Simulation summary

CoTi2S4 [C2/m, no. 12], at p = 2 GPa; GGA-PBEsol; DOS within ~0.2 eV of EF: 0.563 states/eV per atom
AuPt2CoGe2 [P-6m2, no. 187]; DFT-LDA; DOS within ~0.2 eV of EF: 0.622 states/eV per atom
VRuCoGa [P4mm, no. 99]; r2SCAN+SOC; DOS within ~0.2 eV of EF: 0.578 states/eV per atom; maximum local spin moment: 1.127 μB; magnitude of the largest atomic orbital magnetic moment: 0.036 μB
Hf6VSb2 [P-62m, no. 189]; BEEF-vdW; DOS within ~0.2 eV of EF: 0.809 states/eV per atom
Ni2Co7 [Immm], on the lattice of Ni2Cu7; GGA-PBEsol; DOS within ~0.2 eV of EF: 1.145 states/eV per atom; DOS spin polarization near EF: -72.03 %; maximum local spin moment: 1.746 μB
orthorhombic SrCuO2, [010] axis strained by +2%, remaining dimensions unchanged; r2SCAN+rVV10; DOS within ~0.2 eV of EF: 0.360 states/eV per atom; DOS spin polarization near EF: -67.62 %; maximum local spin moment: 0.565 μB; strain energy per atom: 3.283 meV per atom; tension-positive uniaxial stress: 3.922 GPa
yuanjiangite (AuSn), [0001] axis strained by +1.5%, remaining dimensions unchanged; PBEsol+D3(BJ)+SOC; DOS within ~0.2 eV of EF: 0.355 states/eV per atom; average electron speed at the Fermi level: 10.68 10⁵ m/s
VNi2Al [P4/mmm, no. 123], (001) plane strained biaxially by +2%; vdW-DF-cx; DOS within ~0.2 eV of EF: 0.952 states/eV per atom; average electron speed at the Fermi level: 3.253 10⁵ m/s; strain energy per atom: 3.735 meV per atom; mean in-plane normal stress in the tension-positive convention: 2.793 GPa
UPSe [P4/nmm, no. 129], +0.8% axial strain in the [001] direction; PBEsol+SOC (remark: doubtful); DOS within ~0.2 eV of EF: 1.578 states/eV per atom; maximum local spin moment: 1.490 μB; magnitude of the largest atomic orbital magnetic moment: 2.008 μB [experimental value: unstrained UPSe (ZrSiS type, P4/nmm): ordered moment = 1.4 μB (for U)]
Ca2IrZnC [P4/mmm, no. 123], at p = 20 GPa; GGA-PBEsol; DOS within ~0.2 eV of EF: 0.433 states/eV per atom
Heusler GdAg2In, shear strain of +6.75% between the [110] and [001] directions; WC; DOS within ~0.2 eV of EF: 0.433 states/eV per atom; average electron speed at the Fermi level: 5.939 10⁵ m/s; DOS spin polarization near EF: -23.79 %; maximum local spin moment: 6.995 μB
Al [Fm-3m], at 5 GPa; TM; DOS within ~0.2 eV of EF: 0.367 states/eV per atom; average electron speed at the Fermi level: 14.42 10⁵ m/s; H − H_bcc: -117.9 meV per atom